First-principles data

| formula | case | method | remark | E_ads of the reactant prior to reaction (more negative = stronger binding) [eV] | ΔE from the separated reactants to the product [eV] |
|---|---|---|---|---|---|
| Si(111), with one F on each top Si atom | etch step (*Si)3SiF + HF(g) → (*Si)2SiF2 + *SiH (HF breaking the Si-Si back bond), 1.15 nm² cell | rev-vdW-DF2//r2SCAN+rVV10 | not checked against measurements | -0.09 | -0.40 |